| compound | space group | theory | remark | mixing energy relative to LiCl and LiF in the Fm-3m structure [meV atom⁻¹] |
|---|---|---|---|---|
| Li4Cl3F | No. 221 | DFT (PBEsol) | doubtful: the cell and its end members may not have kept one structure | 110.6 |
| Li4ClF3 | No. 221 | LAK | doubtful: the cell and its end members may not have kept one structure | 186.8 |